Formula & Symmetry & Method & Share of the lattice thermal conductivity that is tunnelling between modes at 300 K by the Boltzmann equation in r2SCAN [%] & Ratio of the best direction's lattice thermal conductivity to the worst's at 300 K by the Boltzmann equation in r2SCAN & Lattice thermal conductivity in its worst direction at 300 K by the Boltzmann equation in r2SCAN [W/(m K)] & Mean width of the phonons, as a share of their frequency, at 300 K by the Boltzmann equation in r2SCAN [%] & Mean lattice thermal conductivity at 300 K by the Boltzmann equation in r2SCAN [W/(m K)] \\
\hline
ordered CdSe$_{1.5}$S$_{0.5}$ & Pc, monoclinic & Boltzmann equation in r2SCAN+rVV10 & 13.17 & 1.08 & 1.55 & 4.02 & 1.59 \\